According to DFT-PBEsol, orthorhombic Ga₂SiO₅ (Cmcm) (remark: doubtful: two programs disagree under PBEsol) has a hole effective mass (harmonic mean over directions) of 1.473 mₑ.
According to DFT (LDA), K5AuCl4 (C2/m) has a hole effective mass (harmonic mean over directions) of 2.073 mₑ.
According to DFT-PBEsol, monoclinic Ga₃AlAg₄S₈ (C2) (remark: doubtful: it relaxed to a cell whose proportions differ from the given one's by over 8%) has a hole effective mass (harmonic mean over directions) of 0.428 mₑ and an enthalpy of mixing ΔH_mix from the I4̄2d end members AgGaS₂ and AgAlS₂ of 0.681 meV per atom.
At the DFT (LDA) level, trigonal Mg₆Ca₃SbP₂As₃ (P31m) shows a hole effective mass (harmonic mean over directions) of 0.251 mₑ.
At the DFT-PBEsol level, Ga2SSe2 (Cm) shows a hole effective mass (harmonic mean over directions) of 0.756 mₑ, a polycrystalline shear modulus in the Voigt-Reuss-Hill approximation of 21.00 GPa, a Young's modulus (Voigt–Reuss–Hill average) of 52.11 GPa, a Hill-averaged Poisson ratio of 0.241 and a polycrystalline longitudinal sound velocity of 3.633 km/s.
At the r2SCAN+D3(BJ) level, a 2D sheet of monoclinic CaOCl (C2/m) (3-layer slab) shows a hole effective mass (harmonic mean over directions) of 1.752 mₑ.
According to DFT-PBEsol, Cs2AgIrCl6 (Fm-3m) has a hole effective mass (harmonic mean over directions) of 2.314 mₑ, a polycrystalline shear modulus in the Voigt-Reuss-Hill approximation of 13.78 GPa, a Young's modulus (Voigt–Reuss–Hill average) of 36.76 GPa, a stiffness matrix element C11 of 54.43 GPa and a stiffness matrix element C12 of 28.05 GPa.
According to DFT (r2SCAN), RaI4 (P-1) (remark: doubtful) has a hole effective mass (harmonic mean over directions) of 1.310 mₑ.
At the DFT-PBEsol level, Ba3Mg5ZnSb6 (P31m) shows a hole effective mass (harmonic mean over directions) of 0.210 mₑ and an enthalpy of mixing ΔH_mix from the P3̄m1 end members BaZn₂Sb₂ and BaMg₂Sb₂ of 5.827 meV per atom.
According to DFT (LDA), rhombohedral Al₄Ag₃CuO₈ (R3̄m) has a hole effective mass (harmonic mean over directions) of 0.934 mₑ.
At the TM level, monoclinic Ge₂Bi₂Se₅ (Cm) shows a hole effective mass (harmonic mean over directions) of 0.376 mₑ.
At the DFT (r2SCAN) level, Ba2SnTeS6 (Pmn21) shows a hole effective mass (harmonic mean over directions) of 0.835 mₑ and a median photon energy of the optical transitions of 4.393 eV.
At the optB88-vdW level, a 2D sheet of monoclinic Pt₄HfS₄Se₆ (Cm) (2-layer slab) shows a hole effective mass (harmonic mean over directions) of 0.272 mₑ.
At the DFT (r2SCAN) level, SrCaAl4Po8 (P422) shows a hole effective mass (harmonic mean over directions) of 0.215 mₑ and an enthalpy of mixing ΔH_mix from the I422 end members SrAl₂Po₄ and CaAl₂Po₄ of 0.249 meV per atom.
At the DFT (r2SCAN) level, rhombohedral Zn₄HgS₃Te₂ (R3m) shows a hole effective mass (harmonic mean over directions) of 0.248 mₑ.
At the rev-vdW-DF2 level, orthorhombic NaCN₄H₃O (Pmma) (remark: doubtful) shows a hole effective mass (harmonic mean over directions) of 1.825 mₑ.
At the r2SCAN+D3(BJ) level, monoclinic Ga₈Te₅Se₂S (Pm) shows a hole effective mass (harmonic mean over directions) of 0.313 mₑ and an enthalpy of mixing ΔH_mix from the Pm end members Ga₈Te₅Se₃ and Ga₈Te₅S₃ of 1.687 meV per atom.
According to DFT-PBEsol, a sheet of HfSHBr (R3m) (2 layers) has a hole effective mass (harmonic mean over directions) of 0.560 mₑ.
According to DFT-PBEsol, BaSrMgH6 (P3m1) has a hole effective mass (harmonic mean over directions) of 0.864 mₑ, a polycrystalline shear modulus in the Voigt-Reuss-Hill approximation of 35.99 GPa, a Young's modulus (Voigt–Reuss–Hill average) of 85.23 GPa, a highest Gamma-point phonon wavenumber of the calculated cell of 1245 cm^-1, a median photon energy of the optical transitions of 5.597 eV and an enthalpy of mixing ΔH_mix from the P3̄m1 end members Ba₂MgH₆ and Sr₂MgH₆ of 10.00 meV per atom.
At the DFT-PBEsol level, trigonal TiSi₃O₈ (P3m1) shows a hole effective mass (harmonic mean over directions) of 1.479 mₑ.
According to hybrid DFT (HSE06), tetragonal NiTl₂Br₄ (P4/mmm) has a hole effective mass (harmonic mean over directions) of 0.795 mₑ.
At the r2SCAN+rVV10 level, a 2D sheet of triclinic AgBSe₂ (P1̄) (1 monolayer) shows a hole effective mass (harmonic mean over directions) of 1.825 mₑ.
At the r2SCAN+D3(BJ) level, a 2D sheet of monoclinic TiGeTe₆ (C2/m) (2-layer slab) shows a hole effective mass (harmonic mean over directions) of 0.163 mₑ.
According to vdW-DF3-opt2, monoclinic V₂Ca₂SrO₈ (C2/m) has a hole effective mass (harmonic mean over directions) of 2.748 mₑ.